DFT results

Within PBEsol, Fe2Co3Ge (iron cobalt germanide) (P-3m1) (-2% strain applied along the [0001] axis) is found to have a density of states N(E) averaged over approximately EF ± 0.2 eV of 0.858 states/eV per atom, a spin polarization around the Fermi energy of -54.70 %, a maximum site-projected spin moment of 2.751 μB, an energy relative to the unstrained structure of 4.857 meV/atom and a uniaxial normal stress (compression negative) of -6.926 GPa.
Zr2As2O (C2/m) was studied in HSE06, where its density of states N(E) averaged over approximately EF ± 0.2 eV equals 0.123 states/eV per atom.
Within vdW-DF-cx, V5Cu intermetallic (Cmmm) is found to have a density of states N(E) averaged over approximately EF ± 0.2 eV of 1.230 states/eV per atom.
RbCd4P2Bi (R-3m) was studied in optB86b-vdW, where its density of states N(E) averaged over approximately EF ± 0.2 eV equals 0.136 states/eV per atom.